Relaxed structures from a DFT study of Ta on Si's site at the Si core of the basal 90° Shockley partial in SiC (P63mc)

They can include metastable forms and reference structures, such as a clean host or a free molecule. Learned potentials proposed many of the starting structures, and made any amorphous part.

The defect in the dipole's cell (C448Si447Ta, charge -1), relaxed in r2SCAN:
896
Lattice="19.5304 -20.1947 -1.4829 17.7455 20.1947 1.5496 0 0 12.3107" pbc="T T T"
C 7.014 -2.982 -0.083
Si 5.337 -2.255 -0.097
C 19.111 -17.97 -0.004
Si 20.906 -17.345 -0.016
C 20.989 -15.451 0.003
C 15.695 -15.423 0.018
Si 17.467 -14.801 0.014
Si 22.78 -14.826 0.003
C 17.503 -12.908 0.025
C 22.818 -12.92 0.024
Si 15.738 -12.277 0.03
Si 21.044 -12.285 0.025
Si 26.39 -12.31 0.044
C 10.429 -10.422 0.03
C 15.737 -10.397 0.039
C 21.053 -10.39 0.038
C 26.4 -10.393 0.047
Si 13.963 -9.782 0.04
Si 19.273 -9.759 0.041
Si 24.62 -9.743 0.042
C 8.648 -7.957 0.006
C 24.617 -7.826 0.049
Si 10.42 -7.362 0.039
C 31.816 -5.319 0.044
Si 6.936 -4.856 -0.031
Si 28.18 -4.557 0.048
C 33.738 -2.809 0.027
C 28.175 -2.55 0.043
Si 31.963 -2.151 0.031
C 13.94 -7.903 0.052
C 19.249 -7.863 0.053
C 29.973 -7.82 0.053
Si 15.695 -7.26 0.057
Si 21.021 -7.229 0.052
Si 26.401 -7.168 0.051
C 10.412 -5.511 0.06
C 15.642 -5.376 0.075
C 20.964 -5.339 0.062
C 26.384 -5.246 0.053
Si 12.138 -4.822 0.08
Si 17.39 -4.727 0.072
Si 22.734 -4.689 0.059
C 12.082 -2.936 0.124
C 17.271 -2.835 0.086
C 22.608 -2.798 0.064
Si 15.478 -2.219 0.106
Si 20.783 -2.184 0.071
Si 26.176 -2.06 0.057
C 15.246 -0.334 0.13
C 20.545 -0.302 0.074
C 25.685 -0.241 0.069
Si 18.752 0.322 0.088
Si 10.32 -2.41 0.153
Si 13.423 0.278 0.185
C 9.896 -0.576 0.449
C 8.31 -0.56 1.102
Si 7.891 -2.394 1.442
C 2.939 -0.319 1.43
Si 4.763 0.292 1.376
C 4.943 2.184 1.439
Si 6.78 2.768 1.442
Si 18.253 -17.332 1.539
C 23.661 -15.47 1.538
C 18.336 -15.44 1.549
Si 20.115 -14.811 1.546
Si 7.767 -7.355 1.538
C 7.78 -5.498 1.522
C 4.442 -2.878 1.454
Si 2.719 -2.215 1.464
C 34.891 -0.291 1.548
Si 36.691 0.332 1.537
C 6.823 4.677 1.495
Si 10.429 10.444 1.543
C 15.802 12.309 1.537
C 21.101 12.28 1.536
Si 17.586 12.931 1.533
Si 22.873 12.883 1.536
Si 12.243 12.977 1.536
C 17.648 14.823 1.518
C 22.911 14.76 1.515
Si 14.101 15.487 1.522
Si 19.438 15.45 1.51
C 19.561 17.348 1.483
Si 17.817 17.995 1.493
Si 14.836 -14.778 1.56
C 14.86 -12.894 1.567
C 20.155 -12.912 1.561
C 25.491 -12.943 1.576
Si 13.092 -12.276 1.569
Si 18.386 -12.282 1.565
Si 23.715 -12.292 1.567
C 13.089 -10.408 1.575
C 18.39 -10.394 1.577
C 23.726 -10.387 1.578
Si 11.313 -9.812 1.571
Si 16.614 -9.765 1.58
Si 21.943 -9.752 1.579
Si 27.292 -9.741 1.588
C 11.301 -7.949 1.578
C 16.587 -7.876 1.594
C 21.927 -7.85 1.589
C 27.297 -7.814 1.589
Si 13.053 -7.301 1.592
Si 18.351 -7.242 1.594
Si 23.706 -7.205 1.59
Si 29.079 -7.161 1.59
C 13.017 -5.427 1.615
C 18.292 -5.355 1.608
C 23.661 -5.31 1.596
C 29.092 -5.224 1.587
Si 9.543 -4.921 1.601
Si 14.75 -4.754 1.619
Si 20.051 -4.712 1.604
Si 30.93 -4.659 1.583
Si 25.442 -4.64 1.596
C 14.648 -2.861 1.644
C 19.925 -2.821 1.612
C 25.336 -2.75 1.6
C 31.008 -2.765 1.577
Si 18.119 -2.201 1.624
Si 34.675 -2.185 1.562
Si 23.47 -2.148 1.604
Si 29.207 -2.067 1.629
C 17.904 -0.316 1.633
C 23.156 -0.279 1.615
Si 21.384 0.336 1.617
Si 31.422 0.391 1.587
Si 26.57 0.492 1.565
C 10.508 2.085 1.644
C 15.93 2.202 1.631
C 21.233 2.23 1.603
C 31.593 2.28 1.571
C 26.418 2.381 1.589
Si 12.301 2.77 1.638
Si 17.694 2.836 1.613
Si 22.977 2.872 1.596
Si 33.367 2.882 1.564
Si 28.153 2.998 1.608
C 12.235 4.673 1.596
C 17.61 4.726 1.592
C 22.916 4.759 1.584
C 28.18 4.855 1.58
Si 8.628 5.29 1.559
Si 14.019 5.332 1.592
Si 19.377 5.363 1.585
Si 24.664 5.42 1.581
Si 29.948 5.442 1.577
C 8.637 7.222 1.553
C 13.991 7.24 1.572
C 19.337 7.257 1.57
C 24.642 7.294 1.573
C 29.955 7.314 1.579
Si 12.204 7.867 1.566
Si 17.558 7.878 1.569
Si 22.869 7.888 1.569
Si 28.179 7.912 1.577
C 12.206 9.78 1.551
C 17.55 9.77 1.554
C 22.857 9.762 1.558
Si 15.777 10.407 1.551
Si 21.09 10.393 1.553
Si 26.398 10.373 1.566
C 9.558 -3.09 1.663
Si 12.865 -2.261 1.671
C 29.648 -0.245 1.737
Si 16.097 0.308 1.659
C 12.573 -0.378 1.752
Si 10.704 0.184 1.887
Si 7.493 0.206 2.75
C 5.623 -0.361 2.885
Si 6.936 -4.856 3.046
C 7.014 -2.982 2.995
Si 5.336 -2.255 2.981
Si 2.08 0.32 2.979
C 7.687 2.105 2.97
C 2.248 2.213 3
Si 4.06 2.827 2.987
Si 5.933 5.335 3.036
Si 22.073 15.419 3.046
C 16.902 17.362 3.037
C 19.115 -17.969 3.074
Si 20.909 -17.345 3.062
C 20.99 -15.45 3.081
C 15.699 -15.422 3.095
Si 17.469 -14.8 3.091
Si 22.781 -14.825 3.081
C 17.504 -12.907 3.102
C 22.818 -12.92 3.102
Si 15.739 -12.276 3.106
Si 21.044 -12.285 3.103
Si 26.39 -12.31 3.121
C 10.429 -10.419 3.108
C 15.737 -10.396 3.117
C 21.053 -10.39 3.115
C 26.4 -10.393 3.124
Si 13.963 -9.782 3.117
Si 19.273 -9.759 3.118
Si 24.62 -9.744 3.12
C 8.648 -7.956 3.083
C 13.94 -7.902 3.13
C 19.249 -7.864 3.131
C 24.615 -7.829 3.127
C 29.974 -7.821 3.13
Si 10.42 -7.361 3.116
Si 15.695 -7.26 3.135
Si 21.021 -7.229 3.13
Si 26.399 -7.171 3.129
C 10.412 -5.511 3.138
C 20.964 -5.339 3.14
C 26.382 -5.255 3.132
C 31.818 -5.319 3.122
Si 22.735 -4.689 3.138
Si 28.177 -4.567 3.135
C 22.609 -2.8 3.144
C 33.748 -2.813 3.105
C 28.164 -2.603 3.141
Si 26.205 -2.061 3.136
Si 31.979 -2.146 3.112
C 32.276 -0.262 3.104
C 25.794 -0.226 3.136
Si 34.058 0.348 3.094
Si 24.021 0.36 3.139
C 34.219 2.24 3.097
C 23.855 2.256 3.133
C 29.015 2.39 3.13
Si 9.544 2.693 3.136
Si 20.349 2.849 3.142
Si 30.768 2.938 3.117
Si 25.567 2.951 3.134
C 9.528 4.628 3.115
C 14.932 4.71 3.135
C 20.27 4.737 3.126
C 25.544 4.823 3.12
C 30.818 4.815 3.113
Si 11.32 5.298 3.127
Si 16.707 5.353 3.128
Si 22.029 5.377 3.122
Si 27.299 5.458 3.118
C 11.31 7.222 3.106
C 16.67 7.252 3.11
C 21.994 7.265 3.11
C 27.294 7.322 3.115
Si 9.531 7.869 3.092
Si 14.884 7.873 3.108
Si 20.22 7.88 3.107
Si 25.519 7.904 3.111
C 9.537 9.792 3.081
C 14.882 9.772 3.092
C 20.207 9.765 3.094
C 25.511 9.768 3.105
Si 13.105 10.418 3.088
Si 18.439 10.402 3.09
Si 23.738 10.38 3.096
C 13.128 12.328 3.076
C 18.459 12.298 3.074
C 23.74 12.255 3.08
Si 14.921 12.945 3.074
Si 20.236 12.915 3.071
C 14.98 14.841 3.061
C 20.292 14.805 3.052
Si 16.782 15.465 3.054
C 15.642 -5.376 3.153
Si 12.138 -4.822 3.158
Si 17.39 -4.728 3.15
C 12.082 -2.936 3.201
C 17.271 -2.836 3.164
Si 10.319 -2.41 3.23
Si 15.477 -2.219 3.184
Si 20.784 -2.185 3.151
C 15.246 -0.334 3.209
C 20.548 -0.305 3.159
Si 18.754 0.321 3.169
C 13.24 2.171 3.188
C 18.595 2.215 3.154
Si 15.015 2.818 3.167
Si 13.423 0.278 3.263
Si 28.803 0.523 3.253
C 9.895 -0.576 3.527
C 8.309 -0.56 4.179
C 4.442 -2.878 4.532
Si 7.891 -2.394 4.52
Si 2.718 -2.215 4.541
C 2.938 -0.319 4.508
Si 4.763 0.292 4.453
C 4.942 2.184 4.516
Si 6.78 2.768 4.519
Si 18.256 -17.332 4.617
C 23.662 -15.47 4.616
C 18.337 -15.439 4.627
Si 14.839 -14.775 4.636
Si 20.116 -14.811 4.624
C 14.862 -12.891 4.644
C 20.155 -12.912 4.639
Si 13.093 -12.275 4.646
Si 18.386 -12.282 4.643
Si 23.715 -12.292 4.645
Si 11.313 -9.811 4.649
Si 7.767 -7.355 4.616
C 7.78 -5.498 4.6
Si 34.682 -2.186 4.639
C 34.909 -0.292 4.628
Si 36.7 0.332 4.616
C 31.607 2.278 4.646
Si 33.372 2.883 4.64
C 6.822 4.677 4.573
Si 8.628 5.29 4.636
C 8.637 7.222 4.63
C 13.991 7.24 4.649
C 19.337 7.257 4.648
Si 12.204 7.867 4.643
Si 17.558 7.878 4.647
Si 22.87 7.888 4.647
C 12.206 9.78 4.628
C 17.55 9.77 4.632
C 22.856 9.762 4.636
Si 10.43 10.444 4.62
Si 15.777 10.407 4.629
Si 21.09 10.393 4.63
Si 26.397 10.374 4.644
C 15.802 12.309 4.614
C 21.101 12.281 4.614
Si 17.586 12.93 4.611
Si 22.873 12.883 4.614
Si 12.244 12.977 4.613
C 17.649 14.823 4.595
C 22.91 14.761 4.592
Si 14.104 15.486 4.6
Si 19.439 15.45 4.587
C 19.562 17.347 4.56
Si 17.818 17.995 4.57
C 18.019 19.891 4.553
C 25.491 -12.943 4.653
C 13.089 -10.407 4.654
C 18.39 -10.394 4.655
C 23.726 -10.388 4.656
Si 16.614 -9.765 4.658
Si 21.943 -9.752 4.657
Si 27.292 -9.742 4.666
C 11.301 -7.948 4.656
C 16.587 -7.876 4.671
C 21.927 -7.85 4.667
C 27.297 -7.816 4.667
Si 13.053 -7.301 4.67
Si 18.351 -7.243 4.672
Si 23.706 -7.205 4.667
Si 29.081 -7.164 4.669
C 13.017 -5.427 4.692
C 18.291 -5.356 4.685
C 23.663 -5.31 4.674
C 29.097 -5.234 4.666
Si 9.543 -4.921 4.678
Si 14.75 -4.754 4.696
Si 20.051 -4.713 4.682
Si 30.931 -4.656 4.661
Si 25.444 -4.638 4.672
C 9.558 -3.09 4.741
C 14.647 -2.861 4.722
C 19.925 -2.822 4.69
C 31.017 -2.762 4.653
C 25.344 -2.747 4.675
Si 12.865 -2.262 4.749
Si 18.12 -2.202 4.702
Si 23.483 -2.151 4.68
Si 29.226 -2.029 4.671
C 17.904 -0.317 4.712
C 23.198 -0.279 4.683
C 29.72 -0.195 4.692
Si 16.097 0.308 4.737
Si 21.408 0.336 4.689
Si 31.457 0.383 4.656
Si 26.695 0.515 4.661
C 10.508 2.085 4.722
C 15.93 2.202 4.708
C 21.24 2.229 4.68
C 26.437 2.382 4.665
Si 12.301 2.77 4.716
Si 17.695 2.836 4.691
Si 22.985 2.868 4.673
Si 28.168 3.021 4.664
C 12.235 4.673 4.674
C 17.61 4.726 4.669
C 22.918 4.757 4.661
C 28.181 4.874 4.654
Si 14.019 5.332 4.67
Si 19.377 5.363 4.663
Si 24.665 5.42 4.659
Si 29.95 5.449 4.653
C 24.642 7.295 4.651
C 29.956 7.32 4.656
Si 28.18 7.915 4.655
C 12.572 -0.378 4.83
Si 10.703 0.184 4.964
Si 7.493 0.206 5.828
C 5.623 -0.361 5.963
C 7.686 2.105 6.048
Si 20.909 -17.345 6.141
Si 6.936 -4.856 6.124
C 7.013 -2.982 6.073
Si 5.336 -2.255 6.058
Si 2.082 0.321 6.059
C 2.249 2.213 6.078
Si 4.06 2.827 6.065
Si 5.933 5.335 6.114
Si 20.236 12.915 6.149
C 14.982 14.838 6.139
C 20.292 14.805 6.13
Si 22.073 15.419 6.123
Si 16.784 15.464 6.132
C 16.908 17.36 6.115
C 19.115 -17.969 6.153
C 20.99 -15.45 6.159
C 15.698 -15.423 6.172
Si 17.468 -14.801 6.169
Si 22.78 -14.825 6.159
C 17.504 -12.907 6.18
C 22.818 -12.92 6.18
Si 15.739 -12.277 6.184
Si 21.044 -12.285 6.18
Si 26.39 -12.311 6.199
C 10.429 -10.419 6.186
C 15.737 -10.397 6.195
C 21.053 -10.39 6.193
C 26.4 -10.394 6.202
Si 13.963 -9.782 6.196
Si 19.273 -9.759 6.196
Si 24.62 -9.743 6.198
C 8.648 -7.956 6.161
C 13.94 -7.902 6.208
C 19.249 -7.864 6.208
C 24.616 -7.828 6.205
C 29.975 -7.824 6.209
Si 10.42 -7.361 6.194
Si 15.695 -7.26 6.213
Si 21.021 -7.229 6.208
Si 26.4 -7.17 6.206
C 10.412 -5.511 6.216
C 15.641 -5.377 6.231
C 20.965 -5.34 6.217
C 26.385 -5.252 6.208
C 31.819 -5.319 6.2
Si 12.138 -4.822 6.235
Si 17.389 -4.728 6.228
Si 22.735 -4.689 6.214
Si 28.183 -4.562 6.202
C 17.27 -2.837 6.242
C 22.612 -2.8 6.218
C 33.755 -2.816 6.182
C 28.178 -2.594 6.196
Si 20.787 -2.187 6.226
Si 26.213 -2.057 6.211
Si 31.988 -2.145 6.186
C 20.559 -0.305 6.229
C 32.305 -0.266 6.177
C 25.826 -0.225 6.222
Si 18.759 0.321 6.243
Si 34.072 0.347 6.172
Si 24.046 0.355 6.22
Si 28.833 0.545 6.16
C 18.596 2.215 6.23
C 34.224 2.24 6.175
C 23.862 2.253 6.21
C 29.028 2.416 6.187
Si 9.544 2.693 6.214
Si 15.014 2.818 6.244
Si 20.351 2.848 6.217
Si 25.576 2.945 6.202
Si 30.776 2.945 6.183
C 9.528 4.628 6.193
C 14.932 4.71 6.213
C 20.271 4.736 6.203
C 25.546 4.821 6.196
C 30.823 4.823 6.187
Si 11.32 5.298 6.204
Si 16.707 5.353 6.205
Si 22.03 5.376 6.198
Si 27.299 5.462 6.191
C 11.31 7.222 6.184
C 16.67 7.252 6.188
C 21.994 7.264 6.187
C 27.294 7.326 6.193
Si 9.531 7.869 6.17
Si 14.884 7.873 6.186
Si 20.22 7.88 6.185
Si 25.519 7.906 6.189
C 9.538 9.791 6.159
C 14.882 9.772 6.17
C 20.207 9.765 6.171
C 25.511 9.769 6.182
Si 13.105 10.418 6.165
Si 18.439 10.402 6.168
Si 23.738 10.381 6.173
C 13.129 12.328 6.154
C 18.459 12.298 6.152
C 23.74 12.256 6.157
Si 14.922 12.944 6.151
C 12.082 -2.936 6.279
Si 10.319 -2.41 6.308
Si 15.477 -2.22 6.261
C 15.245 -0.335 6.286
Si 13.422 0.278 6.34
C 13.24 2.171 6.266
C 9.895 -0.576 6.604
C 8.309 -0.56 7.257
Si 4.763 0.292 7.532
C 4.442 -2.878 7.61
Si 7.891 -2.394 7.598
Si 2.719 -2.215 7.62
C 2.938 -0.319 7.587
C 29.709 -0.195 7.648
C 4.942 2.184 7.595
Si 6.78 2.768 7.597
C 19.563 17.347 7.638
Si 17.819 17.994 7.649
C 18.021 19.891 7.635
Si 18.253 -17.333 7.695
C 23.661 -15.47 7.694
C 18.335 -15.44 7.705
Si 14.835 -14.779 7.711
Si 20.115 -14.811 7.701
C 14.859 -12.895 7.721
C 20.155 -12.912 7.717
C 25.491 -12.943 7.731
Si 13.092 -12.277 7.723
Si 18.385 -12.283 7.721
Si 23.715 -12.292 7.723
C 13.088 -10.409 7.732
C 18.39 -10.394 7.733
C 23.726 -10.388 7.734
Si 11.313 -9.812 7.727
Si 16.614 -9.765 7.736
Si 21.943 -9.753 7.734
Si 27.292 -9.742 7.743
C 11.301 -7.949 7.734
C 16.587 -7.876 7.749
C 21.927 -7.85 7.745
C 27.297 -7.816 7.744
Si 7.767 -7.355 7.694
Si 13.053 -7.301 7.748
Si 18.351 -7.243 7.75
Si 23.706 -7.205 7.744
Si 29.081 -7.164 7.745
C 7.78 -5.498 7.678
C 29.097 -5.234 7.74
Si 30.93 -4.656 7.737
Si 25.443 -4.638 7.747
C 31.015 -2.761 7.727
C 25.343 -2.747 7.75
Si 34.682 -2.186 7.717
Si 29.224 -2.031 7.71
C 34.907 -0.292 7.713
Si 36.699 0.332 7.698
Si 31.452 0.382 7.695
C 31.605 2.277 7.717
C 26.434 2.383 7.742
Si 22.984 2.868 7.745
Si 33.37 2.882 7.714
Si 28.167 3.02 7.714
C 6.823 4.677 7.651
C 17.61 4.726 7.746
C 22.918 4.757 7.737
C 28.181 4.873 7.727
Si 8.628 5.29 7.714
Si 14.019 5.332 7.747
Si 19.377 5.363 7.739
Si 24.665 5.42 7.732
Si 29.95 5.448 7.725
C 8.637 7.222 7.708
C 13.991 7.24 7.727
C 19.337 7.257 7.725
C 24.642 7.295 7.728
C 29.956 7.32 7.733
Si 12.204 7.866 7.721
Si 17.558 7.878 7.724
Si 22.869 7.888 7.724
Si 28.179 7.915 7.732
C 12.207 9.779 7.706
C 17.551 9.77 7.71
C 22.856 9.762 7.713
Si 10.43 10.443 7.698
Si 15.777 10.407 7.707
Si 21.09 10.393 7.708
Si 26.397 10.374 7.721
C 15.802 12.308 7.692
C 21.101 12.281 7.691
Si 17.586 12.93 7.689
Si 22.873 12.883 7.692
Si 12.244 12.977 7.691
C 17.649 14.822 7.673
C 22.91 14.761 7.67
Si 19.439 15.45 7.665
Si 14.106 15.485 7.677
C 13.017 -5.427 7.77
C 18.291 -5.356 7.763
C 23.662 -5.31 7.75
Si 9.542 -4.921 7.756
Si 14.75 -4.754 7.774
Si 20.051 -4.713 7.758
C 9.558 -3.09 7.819
C 14.647 -2.861 7.8
C 19.925 -2.822 7.765
Si 12.865 -2.262 7.826
Si 18.119 -2.202 7.778
Si 23.482 -2.151 7.754
C 17.904 -0.317 7.785
C 23.196 -0.279 7.759
Si 16.097 0.308 7.812
Si 21.406 0.336 7.764
Si 26.673 0.517 7.791
C 10.508 2.085 7.8
C 15.93 2.202 7.785
C 21.239 2.229 7.756
Si 12.301 2.77 7.793
Si 17.695 2.836 7.767
C 12.235 4.673 7.752
C 12.572 -0.378 7.907
Si 10.703 0.184 8.042
Si 7.494 0.206 8.906
C 5.623 -0.361 9.041
Si 5.336 -2.256 9.136
Si 2.081 0.32 9.138
Si 28.807 0.522 9.088
C 7.687 2.105 9.126
Si 4.06 2.827 9.143
C 19.11 -17.97 9.231
Si 20.906 -17.345 9.219
C 20.989 -15.451 9.236
C 15.695 -15.423 9.249
Si 17.467 -14.802 9.246
Si 22.78 -14.826 9.237
C 8.648 -7.957 9.239
Si 6.936 -4.856 9.202
C 7.014 -2.982 9.15
Si 34.054 0.348 9.249
C 2.248 2.213 9.157
C 29.01 2.385 9.245
Si 5.933 5.335 9.192
Si 9.531 7.869 9.248
C 9.538 9.791 9.237
C 14.882 9.772 9.248
C 20.207 9.765 9.249
Si 13.105 10.418 9.243
Si 18.439 10.402 9.246
C 13.129 12.328 9.232
C 18.459 12.298 9.23
C 23.74 12.255 9.235
Si 14.922 12.944 9.23
Si 20.236 12.915 9.227
C 14.982 14.839 9.218
C 20.292 14.805 9.208
Si 22.073 15.419 9.201
Si 16.783 15.464 9.21
C 16.907 17.361 9.194
C 17.503 -12.908 9.258
C 22.818 -12.92 9.257
Si 15.738 -12.277 9.261
Si 21.044 -12.285 9.258
Si 26.39 -12.31 9.277
C 10.429 -10.422 9.264
C 15.737 -10.397 9.272
C 21.053 -10.39 9.271
C 26.4 -10.393 9.28
Si 13.963 -9.782 9.273
Si 19.273 -9.759 9.274
Si 24.62 -9.744 9.275
C 13.94 -7.903 9.285
C 19.249 -7.864 9.286
C 24.615 -7.829 9.282
C 29.974 -7.82 9.287
Si 10.42 -7.362 9.272
Si 15.695 -7.26 9.29
Si 21.021 -7.229 9.285
Si 26.399 -7.172 9.283
C 10.412 -5.511 9.294
C 15.642 -5.376 9.308
C 20.964 -5.339 9.295
C 26.382 -5.256 9.285
C 31.818 -5.318 9.278
Si 12.138 -4.822 9.313
Si 17.389 -4.728 9.305
Si 22.734 -4.689 9.29
Si 28.176 -4.568 9.271
C 17.271 -2.836 9.319
C 22.609 -2.8 9.293
C 33.747 -2.812 9.259
C 28.161 -2.604 9.253
Si 15.477 -2.219 9.338
Si 20.784 -2.185 9.302
Si 26.204 -2.063 9.287
Si 31.976 -2.146 9.261
C 20.547 -0.304 9.301
C 32.267 -0.261 9.251
C 25.789 -0.225 9.309
Si 18.753 0.321 9.317
Si 24.017 0.361 9.301
C 13.24 2.171 9.343
C 18.594 2.215 9.306
C 34.217 2.24 9.252
C 23.854 2.257 9.288
Si 9.544 2.693 9.292
Si 15.014 2.818 9.322
Si 20.349 2.849 9.293
Si 30.765 2.936 9.25
Si 25.565 2.953 9.274
C 9.528 4.628 9.271
C 14.932 4.71 9.29
C 20.27 4.737 9.279
C 25.544 4.824 9.272
C 30.816 4.813 9.262
Si 11.32 5.298 9.282
Si 16.707 5.353 9.283
Si 22.029 5.377 9.274
Si 27.3 5.457 9.266
C 11.311 7.222 9.262
C 16.67 7.252 9.265
C 21.994 7.265 9.264
C 27.295 7.321 9.271
Si 14.884 7.873 9.263
Si 20.22 7.88 9.262
Si 25.519 7.904 9.266
C 25.511 9.768 9.26
Si 23.738 10.38 9.251
C 12.082 -2.936 9.357
Si 10.32 -2.41 9.386
C 15.246 -0.334 9.363
Si 13.423 0.278 9.417
C 9.896 -0.576 9.682
C 8.31 -0.56 10.335
C 29.631 -0.24 10.615
Si 4.764 0.292 10.609
C 4.442 -2.878 10.688
Si 7.891 -2.394 10.675
Si 2.719 -2.215 10.697
C 2.939 -0.319 10.665
C 4.943 2.184 10.672
Si 6.78 2.768 10.675
C 6.823 4.677 10.728
C 22.911 14.76 10.748
Si 19.439 15.45 10.743
C 19.562 17.347 10.717
Si 17.818 17.995 10.727
C 18.019 19.891 10.716
Si 18.248 -17.334 10.772
C 23.661 -15.47 10.771
C 18.333 -15.441 10.782
Si 14.84 -14.775 10.791
Si 20.114 -14.812 10.779
C 14.861 -12.893 10.8
C 20.154 -12.913 10.794
C 25.49 -12.943 10.809
Si 13.091 -12.278 10.801
Si 18.385 -12.283 10.798
Si 23.714 -12.292 10.8
C 13.088 -10.41 10.809
C 18.389 -10.394 10.81
C 23.726 -10.387 10.812
Si 11.313 -9.813 10.805
Si 16.614 -9.766 10.814
Si 21.943 -9.752 10.812
Si 27.292 -9.741 10.821
C 11.302 -7.949 10.811
C 16.587 -7.876 10.827
C 21.927 -7.85 10.822
C 27.296 -7.814 10.822
Si 7.768 -7.356 10.771
Si 13.053 -7.301 10.825
Si 18.351 -7.242 10.827
Si 23.706 -7.205 10.822
Si 29.079 -7.161 10.824
C 7.78 -5.499 10.755
C 13.017 -5.427 10.848
C 18.291 -5.356 10.84
C 23.661 -5.31 10.828
C 29.092 -5.224 10.819
Si 9.543 -4.921 10.834
Si 20.051 -4.712 10.836
Si 30.929 -4.658 10.814
Si 25.442 -4.64 10.824
C 19.925 -2.821 10.843
C 31.006 -2.763 10.804
C 25.336 -2.75 10.825
Si 34.674 -2.185 10.795
Si 23.469 -2.148 10.832
Si 29.204 -2.067 10.757
C 23.157 -0.279 10.828
C 34.889 -0.291 10.791
Si 21.383 0.336 10.838
Si 36.691 0.332 10.775
Si 31.416 0.392 10.771
C 21.233 2.23 10.833
C 31.59 2.281 10.794
C 26.416 2.38 10.818
Si 17.694 2.836 10.845
Si 22.977 2.872 10.824
Si 33.366 2.882 10.79
Si 28.152 2.995 10.776
C 12.235 4.673 10.829
C 17.61 4.726 10.824
C 22.916 4.759 10.815
C 28.179 4.853 10.802
Si 8.628 5.29 10.792
Si 14.019 5.332 10.825
Si 19.377 5.363 10.817
Si 24.664 5.42 10.811
Si 29.948 5.441 10.802
C 8.637 7.222 10.786
C 13.991 7.24 10.805
C 19.338 7.257 10.803
C 24.642 7.294 10.806
C 29.954 7.314 10.811
Si 12.204 7.867 10.799
Si 17.558 7.878 10.802
Si 22.869 7.888 10.802
Si 28.179 7.912 10.81
C 12.206 9.78 10.784
C 17.55 9.77 10.787
C 22.857 9.762 10.791
Si 10.43 10.444 10.776
Si 15.777 10.407 10.784
Si 21.09 10.393 10.786
Si 26.398 10.373 10.799
C 15.802 12.309 10.771
C 21.101 12.28 10.769
Si 17.586 12.93 10.767
Si 22.873 12.883 10.769
Si 12.244 12.977 10.769
C 17.649 14.823 10.752
Si 14.104 15.486 10.754
Si 14.75 -4.754 10.852
C 9.558 -3.09 10.896
C 14.648 -2.861 10.877
Si 12.865 -2.261 10.904
Si 18.119 -2.201 10.856
C 17.904 -0.316 10.863
Si 16.097 0.308 10.89
Si 26.552 0.491 10.883
C 10.508 2.085 10.877
C 15.93 2.202 10.863
Si 12.301 2.77 10.871
C 12.573 -0.378 10.985
Si 10.704 0.184 11.12
Si 7.494 0.206 11.984
C 5.624 -0.361 12.118
Si 2.08 0.32 12.214
C 7.687 2.105 12.203
C 2.247 2.213 12.234
Si 4.06 2.827 12.22
C 32.223 -0.26 12.332
Si 34.032 0.348 12.327
Ta 28.79 0.45 12.339
C 34.208 2.24 12.33
C 29.019 2.447 12.346
Si 30.789 2.953 12.34
C 9.528 4.628 12.348
C 30.821 4.822 12.343
Si 5.933 5.335 12.269
Si 27.301 5.447 12.347
C 11.31 7.222 12.339
C 16.67 7.252 12.343
C 21.994 7.265 12.342
C 27.296 7.314 12.348
Si 9.531 7.869 12.325
Si 14.884 7.873 12.341
Si 20.22 7.88 12.34
Si 25.52 7.901 12.344
C 9.537 9.792 12.315
C 14.882 9.772 12.326
C 20.207 9.765 12.327
C 25.512 9.766 12.338
Si 13.105 10.418 12.321
Si 18.439 10.402 12.323
Si 23.739 10.379 12.329
C 13.128 12.329 12.31
C 18.459 12.298 12.308
C 23.74 12.254 12.313
Si 14.921 12.945 12.307
Si 20.236 12.915 12.305
C 14.98 14.841 12.295
C 20.293 14.805 12.286
Si 22.073 15.419 12.279
Si 16.782 15.465 12.288
C 16.902 17.363 12.271
Si 23.957 0.363 12.377
C 13.24 2.171 12.421
C 18.593 2.215 12.385
C 23.843 2.259 12.366
Si 9.544 2.693 12.369
Si 15.015 2.818 12.399
Si 20.348 2.85 12.373
Si 25.558 2.952 12.36
C 14.932 4.71 12.368
C 20.27 4.737 12.358
C 25.541 4.821 12.352
Si 11.32 5.298 12.36
Si 16.708 5.353 12.361
Si 22.029 5.377 12.353
C 18.018 19.891 13.79
